Calculated properties

DD-PBE0 on HSE06 geometries run on beta-silicon nitride, Cr_{Si}, charge +1, spin 1/2, about Cs symmetry, nucleus: Si with 4 N at 1.72 to 1.77 Å, 3.06 Å from the atom with the most spin finished: spin density integrated over the atom's Voronoi cell = 0.003 electrons
LAK run on YB₂C₂ (space group No. 127), at the r2SCAN equilibrium geometry finished: Fermi velocity averaged over the Fermi surface = 8.24 ×10⁵ m/s
GGA-PBEsol run on layered hexagonal phase of AlN with a boron cation fraction of 4.17%, constrained to stay flat, +1% biaxial strain relative to the wurtzite phase's (0001) plane, one Al₄₆B₂N₄₈ SQS cell (remark: not checked against measurements) finished: lattice constant a = 3.122 Å, c-axis lattice parameter = 4.422 Å
r2SCAN ΔSCF run on IGZO (space group No. 10), Se_{O}, Ga and Zn ordered in rows, charge +4, on the O site with 1 Ga at 1.94 Å and 3 In at 2.21 to 2.23 Å, atom: In with 5 O at 2.05 to 2.30 Å, 1 Se at 2.52 Å, 1 Zn at 2.97 Å and 1 Ga at 3.00 Å, 2.5 Å from the defect (remark: such values missed their lab check, which had only other elements) finished: In 3d core-level shift relative to the same site in the perfect crystal = 1.40 eV, In 3d XPS chemical shift vs. the mean of all indium sites in the defect-free crystal = 1.38 eV, initial-state term of ΔE_B(In 3d) (defective minus perfect crystal, same site) = 1.63 eV, final-state term of the In 3d CLS (referenced to the equivalent site in the defect-free bulk) = -0.23 eV
r²SCAN run on amorphous In-Zn oxide (In:Zn = 1:5), Zn atom (bonded to 4 O; 3.89 Å from the defect) at an O vacancy (charge +2; the missing O was bonded to 4 Zn; nearest metals Zn at 1.9 Å, Zn at 2.0 Å, Zn at 2.1 Å, Zn at 2.5 Å and Zn at 2.9 Å) (remark: not checked against measurements; a learned potential made the glass; without the cell's charged background, about 0.2 eV higher per unit of positive charge; with the core hole its sign may differ) finished: Zn 1s binding energy shift in the initial-state approximation, relative to the Zn mean in the pristine film = 0.17 eV, initial-state contribution to the Zn 1s binding energy shift, referenced to the same atom with no defect present = -0.08 eV
optB88-vdW//rev-vdW-DF2 run on the reaction SiFI* → SiI* + F* on Si-terminated IrSi(011) (axes b < a < c) (remark: not checked against measurements; an adsorbate has partly split) finished: ΔE_rxn (species adsorbed separately) = 0.07 eV
LAK on r2SCAN geometries run on amorphous phase of In-Ga-Zn-O with 10:1:1 cation stoichiometry, O atom (bonded to 3 In; to 3 In and 1 Zn without the defect; 1.62 Å from the defect) at an O vacancy (charge +2; the missing O was bonded to 3 In; nearest metals In at 2.3 Å, In at 2.3 Å, In at 2.5 Å, In at 3.1 Å and In at 3.2 Å) (remark: such values missed their lab check; a learned potential made the glass; the sign means little, as η is near 1) finished: ¹⁷O C_Q = 3.70 MHz
RPBE//r2SCAN+rVV10 run on restructured, hydroxylated h-La₂O₃(0001) surface bearing OH, after uptake of 3.3 HCl molecules per nm², periodic surface cell, 1.20 nm² in area (remark: a rebuilt layer, which a real surface needn't reach) finished: modification-induced vacuum level shift, measured against the potential deep inside the slab = 2.23 eV